Calculated properties

According to PBEsol, Cu self-diffusion along the coincidence interface of Cu(111) with N-terminated TiN(111) (4:3 coincidence cell, rotation angle 30°, TiN strained by -2.4% and -2.4%) (remark: the same calculation in r2SCAN missed its lab check; an idealized interface; may depend on the cell's width) has a migration barrier of the Cu vacancy (along [-101]) of 0.56 eV, a migration barrier of the Cu vacancy (along [1-21]) of 0.56 eV, a migration barrier of the Cu self-interstitial (along [-101]) of 0.01 eV and a migration barrier of the Cu self-interstitial (along [1-21]) of 0.01 eV.
According to r2SCAN, Cu self-diffusion along the coincidence interface of Cu(111) with W(110) (10:8 interface supercell, azimuthal rotation 5.3°, misfit strain of -0.3% and -2.3% taken up by W) (remark: this method missed its lab check; an idealized interface) has a migration barrier of the Cu vacancy (along [-101]) of 0.91 eV, a migration barrier of the Cu vacancy (along [1-21]) of 0.78 eV, a migration barrier of the Cu self-interstitial (along [-101]) of 0.58 eV and a migration barrier of the Cu self-interstitial (along [1-21]) of 0.39 eV.
According to PBEsol, Cu self-diffusion along the coincidence interface of Cu(111) with C-terminated 3C-SiC(-1-1-1) (13:9 coincidence cell, rotation angle 13.9°, SiC strained by -1.4% and -1.4%) (remark: the same calculation in r2SCAN missed its lab check; an idealized interface) has a migration barrier of the Cu vacancy (along [-101]) of 0.59 eV and a migration barrier of the Cu vacancy (along [1-21]) of 0.59 eV.
At the RPBE+D4 level, self-diffusion in the copper crystal lattice (remark: the same calculation in r2SCAN missed its lab check) shows a migration barrier of the Cu vacancy of 0.82 eV and a migration barrier of the Cu self-interstitial of 0.16 eV.